Simulation summary

Formula; System; Functional; Remark; E(-1/-2) − E_V, with E_V of Al0.5Ga0.5N [eV]; Conduction band minimum of Al0.5Ga0.5N minus the (-1/-2) charge transition level [eV]
V_Ga close to the coherent Al0.5Ga0.5N/GaN(0001) heterointerface, Al0.5Ga0.5N strained to GaN; in Al0.5Ga0.5N, 6.0 Å from interface 2 (GaN (000-1), N face, against Al0.5Ga0.5N), 4 N neighbours; HSE06; "one site in one model; this method missed its lab check"; 2.05; 2.10